crystal, symmetry, system, method, remark, result
Li2InGaS3Se, P1, -, r2SCAN, -, hole conductivity effective mass (directional harmonic mean) 0.646 mₑ; Γ-point frequency of the computational cell's topmost phonon branch 379.3 1/cm; mixing energy relative to Li2In2S3Se and Li2Ga2S3Se in the C2 structure 1.461 meV/atom
SSc4Se5, "C2/m, No. 12", -, vdW-DF, doubtful: it includes the strain energy of another functional's geometry, heat of formation -1.80 eV/atom
CuRhF4, Cmmm, -, r2SCAN+D3(BJ), -, V/N 12.0 Å³ per atom
YScNb2Ge2, P4mm, -, PBEsol, -, V/N 19.6 Å³ per atom
MgO2V, "C2/m, No. 12", +1% strain applied along the [100] axis, r2SCAN, -, "Γ-point frequency of the computational cell's topmost phonon branch 569.0 1/cm; maximum spin magnetic moment on a single atom 2.291 Bohr magnetons; energy relative to the unstrained structure 0.775 meV/atom; σ (uniaxial, tension positive) 2.577 GPa"
BaAgBiS3, P21/m, -, r2SCAN, -, conduction-band effective mass 0.40 mₑ
CoI3, "R-3, No. 148", -, DD-r2SCANH, -, calculated energy gap 1.69 eV
BaFeLaO4, "I4mm, No. 107", -, optB88-vdW, doubtful: the result may owe much to the strain of another method's geometry, magnetization M 0.52 Bohr magnetons per atom